{"compound": "monoclinic IrSbP", "space_group": "No. 14", "method": "HSE06", "lattice parameter a [angstrom]": 6.201, "b-axis lattice constant [angstrom]": 6.162, "unit-cell parameter c [angstrom]": 6.230, "density [g/cm^3]": 10.42, "⟨dNN⟩ [angstrom]": 2.410, "conventional-cell β [°]": 112.6}
{"compound": "tetragonal Co₂CrGe", "space_group": "No. 123", "system": "external pressure of 6 GPa", "method": "PBEsol", "dilatation ΔV/V [%]": -2.473}
{"compound": "hexagonal In₃AuPd₅", "space_group": "No. 193", "system": "external pressure of 2.5 GPa", "method": "PBEsol", "electronic density of states near the Fermi level (within about 0.4 eV) [states/eV per atom]": 0.356}
{"compound": "Sr2CdZnO2Se2", "space_group": "P3m1", "system": "on the lattice of Sr2CdZnO2S2", "method": "r2SCAN", "Debye temperature (elastic) [K]": 282.3}